DFT results

r2SCAN+D3(BJ)+SOC predicts that Ti2SSe3 (P3m1) has a density of states within about 0.2 eV of the Fermi level of 0.227 states/eV per atom. TPSS predicts that B1 CSi has a density of states within about 0.2 eV of the Fermi level of 0.126 states/eV per atom. PBE+D3(BJ) gives ReS4Zr (P-6m2) (-1% biaxial strain in the (0001) plane) a density of states within about 0.2 eV of the Fermi level of 0.613 states/eV per atom, an energy relative to the unstrained cell of 3.123 meV/atom and a mean in-plane stress, positive in tension of -2.372 GPa. PBEsol gives Ag2InSn (P3m1) (-2% biaxial strain in the (0001) plane) (remark: doubtful) a density of states within about 0.2 eV of the Fermi level of 0.316 states/eV per atom. r2SCAN predicts that NbRu4TaTi2 (P4/mmm) (+2.4% biaxial strain in the (001) plane) has a density of states within about 0.2 eV of the Fermi level of 0.763 states/eV per atom. LDA gives Hg2Ti3Zr3 (R32) (+2% biaxial strain in the (10-10) plane) a density of states within about 0.2 eV of the Fermi level of 0.755 states/eV per atom, an energy relative to the unstrained cell of 9.601 meV/atom and a mean in-plane stress, positive in tension of 4.157 GPa. r2SCAN+rVV10 gives Si2TiZr (Pmm2) a density of states within about 0.2 eV of the Fermi level of 0.471 states/eV per atom and a mean Fermi velocity of 4.558 10⁵ m/s. r2SCAN predicts that Mo2W (P-3m1) (+3% uniaxial strain along [0001]) has a density of states within about 0.2 eV of the Fermi level of 0.513 states/eV per atom, a mean Fermi velocity of 7.826 10⁵ m/s and a uniaxial stress, positive in tension of 8.425 GPa. LDA gives MoReSSe3 (P3m1) a density of states within about 0.2 eV of the Fermi level of 0.546 states/eV per atom. LDA (VWN) gives B2CoNi (P21/m) (-1.5% uniaxial strain along [100]) a density of states within about 0.2 eV of the Fermi level of 0.479 states/eV per atom. LDA predicts that IrMn6N2Ni (P4/mmm) (at 2.5 GPa) has a density of states within about 0.2 eV of the Fermi level of 1.138 states/eV per atom. PBE predicts that Mn3ZnN (Pm-3m) (-3% biaxial strain in the (001) plane, other dimensions held) has a density of states within about 0.2 eV of the Fermi level of 0.764 states/eV per atom, a spin polarisation near the Fermi level of -13.53 % and a largest spin moment on one atom of 1.315 μB. As measured, unstrained Mn3ZnN (cubic, Pm-3m) has an ordered moment of 0.617 μB (for Mn, 4.2 K, Mn I site). r2SCAN+D3(BJ) gives BiI (Fm-3m) a density of states within about 0.2 eV of the Fermi level of 0.819 states/eV per atom, a mean Fermi velocity of 10.82 10⁵ m/s and an energy relative to the C2/m structure of 668.0 meV/atom. vdW-DF-cx predicts that Te (Pm-3m) has a density of states within about 0.2 eV of the Fermi level of 0.563 states/eV per atom and a mean Fermi velocity of 15.84 10⁵ m/s. optB88-vdW gives Ag2LiSn (Fm-3m) (on the lattice of LiPd2Sn) a density of states within about 0.2 eV of the Fermi level of 0.211 states/eV per atom and a mean Fermi velocity of 12.93 10⁵ m/s. revPBE predicts that AgIn2Sn2 (I4mm) has a density of states within about 0.2 eV of the Fermi level of 0.452 states/eV per atom.